First-principles data

r2SCAN+rVV10 gives a (010) slab of NiCu2Al2 [Cm, no. 8] (5.3 Å film) a work function of 4.49 eV.